Cu2CoSnSe4 (Fmm2), +2.25% shear strain between [100] and [010]; DFT (LDA); calculated band gap E_g: 0.00 eV